Computed values

Q: What does r2SCAN meta-GGA give for hexagonal TaCrB4 (P6/mmm)?
A: The nearest neighbours (B–B) is 1.76 Å, the nearest neighbours (Cr–B) is 2.33 Å and the nearest neighbours (Ta–B) is 2.43 Å.

Task: estimate the r2SCAN meta-GGA result for Y2Ni3RhGe4 (P-4m2).
Answer: nearest neighbours (Ni–Ge) 2.33 Å, nearest neighbours (Rh–Ge) 2.44 Å and nearest neighbours (Y–Ge) 3.09 Å

Q: What does r2SCAN meta-GGA give for tetragonal SrPt2O4 (I41/a)?
A: The nearest neighbours (Pt–O) is 1.97 Å and the nearest neighbours (Sr–O) is 2.49 Å.

Task: estimate the r2SCAN meta-GGA result for monoclinic Ru2Sb3Te (Pm).
Answer: nearest neighbours (Ru–Sb) 2.61 Å and nearest neighbours (Ru–Te) 2.64 Å

Q: What does r²SCAN+rVV10 give for Zr2TiS6 (C2/m)?
A: The nearest neighbours (Ti–S) is 2.43 Å and the nearest neighbours (Zr–S) is 2.54 Å.

Q: What does r2SCAN meta-GGA give for monoclinic Ti3Ni2Rh2As4 (Pm)?
A: The nearest neighbours (Ni–As) is 2.30 Å, the nearest neighbours (Rh–As) is 2.40 Å and the nearest neighbours (Ti–As) is 2.50 Å.

Q: What does r2SCAN meta-GGA give for K3PaSi2O8 (P-3m1)?
A: The nearest neighbours (Si–O) is 1.57 Å, the nearest neighbours (Pa–O) is 2.17 Å and the nearest neighbours (K–O) is 2.48 Å.

Q: What does r2SCAN meta-GGA give for orthorhombic V2Fe3Zn2 (Cmmm)?
A: The nearest neighbours (V–Fe) is 2.48 Å and the nearest neighbours (Zn–Zn) is 2.54 Å.

Q: What does r2SCAN meta-GGA give for orthorhombic BaLaMg4Pt2 (Amm2)?
A: The nearest neighbours (Mg–Pt) is 2.76 Å, the nearest neighbours (Ba–Pt) is 3.08 Å and the nearest neighbours (La–Pt) is 3.17 Å.

Q: What does r2SCAN meta-GGA give for orthorhombic CsRbAgF4 (Cmcm)?
A: The nearest neighbours (Ag–F) is 2.13 Å, the nearest neighbours (Cs–F) is 2.88 Å and the nearest neighbours (Rb–F) is 2.88 Å.

Task: estimate the r2SCAN meta-GGA result for hexagonal CaSc2Zn6 (P6/mmm).
Answer: nearest neighbours (Zn–Zn) 2.45 Å, nearest neighbours (Sc–Zn) 3.00 Å and nearest neighbours (Ca–Zn) 3.05 Å

Task: estimate the r²SCAN+rVV10 result for monoclinic RbKTlCl3 (P21/m).
Answer: nearest neighbours (Tl–Cl) 3.01 Å, nearest neighbours (K–Cl) 3.10 Å and nearest neighbours (Rb–Cl) 3.28 Å

Q: What does r2SCAN meta-GGA give for monoclinic CePSe (C2/m)?
A: The nearest neighbours (P–P) is 2.24 Å and the nearest neighbours (Ce–Se) is 2.94 Å.

Task: estimate the r²SCAN+U+rVV10 result for CsFe2SnCl8 (C2/m).
Answer: nearest neighbours (Fe–Cl) 2.21 Å, nearest neighbours (Sn–Cl) 2.90 Å and nearest neighbours (Cs–Cl) 3.29 Å

Q: What does r2SCAN meta-GGA give for orthorhombic Mn2CoRu (Imm2)?
A: The nearest neighbours (Co–Ru) is 2.51 Å and the nearest neighbours (Mn–Co) is 2.52 Å.

Q: What does r²SCAN+rVV10 give for rhombohedral RbPd2Te3 (R-3m)?
A: The nearest neighbours (Pd–Te) is 2.62 Å and the nearest neighbours (Rb–Pd) is 3.41 Å.

Task: estimate the r²SCAN+rVV10 result for BaPbSiS4 (P21/m).
Answer: nearest neighbours (Si–S) 2.11 Å, nearest neighbours (Pb–S) 2.88 Å and nearest neighbours (Ba–S) 3.18 Å

Q: What does r²SCAN+rVV10 give for monoclinic K2Pu3S6 (C2/m)?
A: The nearest neighbours (Pu–S) is 2.74 Å and the nearest neighbours (K–S) is 3.21 Å.

Task: estimate the r2SCAN meta-GGA result for orthorhombic PbY2NpO8 (Cmmm).
Answer: nearest neighbours (Np–O) 2.02 Å, nearest neighbours (Pb–O) 2.04 Å and nearest neighbours (Y–O) 2.24 Å

Q: What does r2SCAN meta-GGA give for tetragonal Ba5Sn2As (I4/mcm)?
A: The nearest neighbours (Sn–Sn) is 2.95 Å, the nearest neighbours (Ba–Sn) is 3.59 Å and the nearest neighbours (Ba–As) is 3.70 Å.

Q: What does r2SCAN meta-GGA give for cubic Mn4C (Pm-3m)?
A: The nearest neighbours (Mn–C) is 2.00 Å and the nearest neighbours (Mn–Mn) is 2.83 Å.

Q: What does r2SCAN meta-GGA give for monoclinic La8RuGa2 (C2/m)?
A: The nearest neighbours (La–Ru) is 2.77 Å, the nearest neighbours (La–La) is 3.06 Å and the nearest neighbours (La–Ga) is 3.25 Å.

Task: estimate the r2SCAN meta-GGA result for orthorhombic LaFe2Al3 (Cmcm).
Answer: nearest neighbours (Fe–Al) 2.49 Å and nearest neighbours (La–Al) 3.22 Å

Q: What does r2SCAN meta-GGA give for monoclinic V4Rh (C2/m)?
A: The nearest neighbours (V–V) is 2.48 Å and the nearest neighbours (V–Rh) is 2.58 Å.

Q: What does r2SCAN meta-GGA give for orthorhombic Mn2FeSn3 (Cmmm)?
A: The nearest neighbours (Mn–Fe) is 2.70 Å, the nearest neighbours (Mn–Sn) is 2.70 Å and the nearest neighbours (Fe–Sn) is 2.75 Å.

Q: What does r2SCAN meta-GGA give for orthorhombic Ta5V5Si6 (Amm2)?
A: The nearest neighbours (V–V) is 2.45 Å, the nearest neighbours (V–Si) is 2.49 Å and the nearest neighbours (Ta–Si) is 2.57 Å.

Q: What does r2SCAN meta-GGA give for triclinic NiPd8Au2 (P-1)?
A: The nearest neighbours (Pd–Pd) is 2.69 Å, the nearest neighbours (Ni–Pd) is 2.70 Å and the nearest neighbours (Pd–Au) is 2.75 Å.

Task: estimate the r2SCAN meta-GGA result for SrRhCuAs2 (I-4m2).
Answer: nearest neighbours (Cu–As) 2.45 Å, nearest neighbours (Rh–As) 2.45 Å and nearest neighbours (Sr–As) 3.32 Å

Q: What does r²SCAN+rVV10 give for cubic Fr2KYCl6 (Fm-3m)?
A: The nearest neighbours (Y–Cl) is 2.62 Å, the nearest neighbours (K–Cl) is 2.94 Å and the nearest neighbours (Fr–Cl) is 3.93 Å.

Task: estimate the r²SCAN+rVV10 result for monoclinic YSb2 (C2/m).
Answer: nearest neighbours (Sb–Sb) 2.82 Å and nearest neighbours (Y–Sb) 3.09 Å

Q: What does r2SCAN meta-GGA give for tetragonal Ba2Pt4AuSn3 (P-4m2)?
A: The nearest neighbours (Pt–Sn) is 2.66 Å, the nearest neighbours (Pt–Au) is 2.75 Å and the nearest neighbours (Ba–Au) is 3.53 Å.

Q: What does r²SCAN+U give for nordgauite (MnAl2(PO4)2F2·5H2O)?
A: The nearest neighbours (H–O) is 0.97 Å, the nearest neighbours (P–O) is 1.53 Å, the nearest neighbours (Al–F) is 1.82 Å, the nearest neighbours (Al–O) is 1.82 Å and the nearest neighbours (Mn–O) is 2.15 Å.